DFT results

compound & symmetry & system & functional & remark & result \\
\hline
Ni$_{2}$Mg$_{2}$Si$_{3}$ & C2/m & at p = 2 GPa & r²SCAN & - & volume 13.7 Å^3/atom \\
AgGdMg$_{2}$ & I4/mmm & at p = 3 GPa & HSE & - & density of states N(E) averaged over approximately E$_{F}$ ± 0.4 eV 0.377 states/eV per atom; largest on-site spin moment 7.384 μ_B \\
Nb$_{3}$CAs & Cmcm & - & PET-OMAD-S (machine-learned potential) & - & bulk modulus B 186 GPa \\
VW$_{3}$S$_{6}$Se$_{2}$ & P3m1 & - & rVV10 & without LO-TO splitting & ω$_{max}$(Γ) 409 cm^-1 \\
Ta$_{2}$Hf$_{2}$S$_{5}$Se$_{3}$ & P3m1 & at p = 3 GPa & SG4 & - & density of states N(E) averaged over approximately E$_{F}$ ± 0.4 eV 0.346 states/eV per atom \\
CuPt$_{5}$P & P4/mmm & -2.4% [100] uniaxial strain & BEEF-vdW & - & density of states N(E) averaged over approximately E$_{F}$ ± 0.2 eV 0.784 states/eV per atom; energy difference ΔE with respect to the unstrained lattice 3.130 meV atom⁻¹; uniaxial stress (+ tensile, − compressive) -2.640 GPa \\
Ta$_{2}$Ti$_{3}$Zr$_{3}$N$_{2}$ & Fmmm & - & r²SCAN & - & density of states N(E) averaged over approximately E$_{F}$ ± 0.2 eV 0.659 states/eV per atom \\
MnTiHfSr$_{3}$O$_{9}$ & P3m1 & - & HSE & - & calculated band-gap energy 3.45 eV \\
Sr2FeMoO6 & Fm-3m & - & r²SCAN+rVV10 & - & density of states N(E) averaged over approximately E$_{F}$ ± 0.2 eV 0.163 states/eV per atom; near-E$_{F}$ spin polarization -100 %; largest on-site spin moment 3.911 μ_B \\
AlSnIr$_{2}$Fe$_{2}$Ti$_{2}$ & P-4m2 & -3% [110] uniaxial strain & HSE & - & calculated band-gap energy 0.00 eV \\
nickel selenite & Pnma & under biaxial strain of -4.5% in the (001) plane & MACE-MPA-0 (machine-learned potential) & not the ground state & volume 10.9 Å^3/atom \\
BiRuO$_{3}$ & Pm-3m & - & N12 & - & density of states N(E) averaged over approximately E$_{F}$ ± 0.4 eV 0.830 states/eV per atom \\